Simulation summary

When a neutral As vacancy (VAs) in MoPAs (C2/m, #12) (36-atom cell) is calculated with DFT (LDA), the density of states within about 0.4 eV of the Fermi level is 0.420 states/eV per atom. We ran TASK on the ordered Cd₀.₅Hg₀.₅Te (001) surface (Pnma, #62) (6.0 Å film) and found that its ionization potential is 4.6 eV. We ran DFT-HSE06 on the CoPt₂Ni₃ (010) surface (Cm, #8) (3.9 Å film) and found that its calculated band gap is 0.0 eV. When a Zn-for-Si substitution (ZnSi) in β-trisilicon tetranitride (P6₃/m, #176) (1 in 12) is calculated with DFT-PBEsol (remark: doubtful), the net spin moment of the cell is 0.173 μB and the largest spin moment on one atom is 0.031 μB. We ran DFT-r2SCAN on the MgZrIrAl (110) surface (F4̄3m, #216) (11.3 Å film) and found that its mean distance to the nearest neighbour is 2.663 Å, its distance between the film's outermost nuclei is 11.15 Å and its shortest distance between two atoms is 2.555 Å. We ran r2SCAN+D3(BJ) on Sb substituting for Pt (site 3 of 3) in TiPt3SSe7 (Cm) (1 in 6) and found that its lattice constant b is 3.679 Å, its lattice constant c is 6.400 Å, its mean distance from the doped site to its 6 nearest neighbours is 2.673 Å and its change in volume per atom is 2.004 %. When the (100) surface of KLi2SbSe4 (I-42m) (10.5 Å film) is calculated with HSE12, the calculated band gap is 2.8 eV. When the (010) surface of Ag2CrGaF8 (Cmmm) (7.6 Å film) is calculated with DFT-r2SCAN, the surface energy is 0.1 J/m2.